DFT results

orthorhombic InLuYF7 [Amm2] / r2SCAN (remark: without LO-TO splitting) / highest-frequency Γ mode without LO–TO splitting 518 cm⁻¹
trigonal WPtPbO6 [P312] / PBEsol / E_f -1.44 eV per atom
orthorhombic AuCs2As [Cmcm], under an applied pressure of 6 GPa / r2SCAN / unit-cell parameter a 10.46 Å / b-axis lattice constant 7.579 Å / c lattice constant 6.081 Å / mass per unit volume 7.413 g/cc / mean nearest-neighbour distance 2.979 Å / shortest As–neighbor distance in the first coordination shell 2.478 Å
Mg7ZnO8 [Cmmm] / r2SCAN / directionally averaged lattice thermal conductivity κ_L at room temperature 22.34 W/m-K / directionally averaged lattice thermal conductivity at room temperature without isotope scattering 23.36 W/m-K
orthorhombic ordered Sc0.5In0.5N [Amm2] / r2SCAN / atomic volume 12.0 Å^3/atom
B1 zinc(II) oxide, +1% uniaxial deformation along [001] / LDA / calculated E_g (direct) 2.595 eV [experiment: unstrained ZnO (hexagonal, P63mc): band gap 3.35 eV]
rhombohedral Hg2Cd3S4Se [R3m] / PBEsol / atomic volume 25.6 Å^3/atom
monoclinic SrH4O2Cl2 [C2/m] / LDA / average high-frequency dielectric constant 2.575 / directionally averaged long-wavelength refractive index 1.605 [experiment: SrH4O2Cl2 (C2/c): refractive index 1.594 (at 589 nm)]
trigonal Rb2KCsTe2 [P-3m1] / r2SCAN / bulk modulus K 14 GPa
trigonal Zn2CdS3 [P3m1], under an applied pressure of 1.5 GPa / Stillinger-Weber (force field) / softest optical mode frequency at q = 0 (negative if unstable) 83.59 cm⁻¹
Cu2GaBTe3Se [P1] / r2SCAN / electron band mass 0.23 mₑ
rhombohedral GaNaSe2 [R-3m] / PBEsol / bulk modulus K 48 GPa
trigonal InBaGeH [P3m1] / vdW-DF3-opt2 / atomic volume 23.5 Å^3/atom
cubic ordered Hf0.5Ti0.5V2 [F-43m] / r2SCAN+D3(BJ)-ATM / atomic volume 15.3 Å^3/atom
tetragonal AgPtSc [I4mm] / BEEF-vdW / electronic density of states near the Fermi level (within about 0.2 eV) 0.523 states/eV per atom / mean Fermi velocity ⟨v_F⟩ 4.462 10⁵ m/s
NaLi3Te2 [P-4m2] / r2SCAN / atomic volume 25.3 Å^3/atom